Computed values

crystal, case, functional, remark, result
amorphous CaMgSi2O6, "reaction Si-O + HF → Si-F + H-O of one molecule with one Si-O bond, at one 1.67 Å bond picked as typical, with the attacked Si bonded to 4 O, and the leaving O to 2 Si and 1 Ca at angles of 88° and 111° to the bond", PBE0-D3(BJ) on r²SCAN+rVV10 geometries, "barely checked against measurements; a learned potential made the glass; other bonds change too; probably about 0.2 eV too low, to judge by coupled cluster on molecules; the search is unsure in glasses with a metal", transition-state energy (relative to the free gas and the empty glass) 0.66 eV
amorphous Nb2O5, "reaction Nb-O + H2 → Nb-H + H-O of one molecule with one Nb-O bond, at one 1.88 Å bond picked for a low transition state and for a low product, with the attacked Nb bonded to 5 O, and the leaving O to 2 Nb at an angle of 99° to the bond", r²SCAN+rVV10, this method missed its lab check on reaction energies; a learned potential made the glass; other bonds change too; the search is unsure in glasses with a metal; reducing the cations instead may be far more favourable; the attacked bond doesn't fully break, "free energy of reaction (each gas at 1 bar, 25 °C) 0.18 eV; free energy of reaction (each gas at 1 bar, 400 °C) 0.68 eV; free energy of reaction (each gas at 1 bar, 900 °C) 1.37 eV"
the reaction SiH2I2* → SiH2I* + I* on Si-terminated NbSi2(10-12) precovered with 3.9 N(CH3)2 per nm², 1.53 nm² cell, r²SCAN+rVV10//rev-vdW-DF2, "the same calculation in rev-vdW-DF2 missed its lab check on clean surfaces' barriers; an adsorbed state may be short-lived; it may split as it lands; the layer rearranges into a higher form than its reference, and a lower one may exist; only an estimate, as no saddle converged", activation barrier from the adsorbed reactant 0.70 eV
amorphous Si3N4 terminated with 4.3 F and 4.3 NH per nm², "N atom (bonded to H and 2 C, and to Si of the surface; donating an H bond to N) of intact adsorbed HNMe2, coverage 0.86 per nm²", r²SCAN+rVV10, "one small patch, and a learned potential made the glass; the surface is metastable, as it has a lower form", bond length N-H 1.03 Å; bond length N-C 1.48 Å; bond length N-Si (to the surface) 2.05 Å; hydrogen-bond length from H to its acceptor (donated to N) 2.04 Å; height above the adsorbate-free surface's top heavy atom 0.1 Å